Simulation summary

formula & space group & case & theory & ionization potential (IP) [eV] \\
\hline
ZrSnS$_4$ & P2$_1$/m & two-dimensional structure, 1 ML & optB86b-vdW & 6.7 \\
AgGaP2S6 & C2 & sheet, 2 layers & rVV10 & 5.9 \\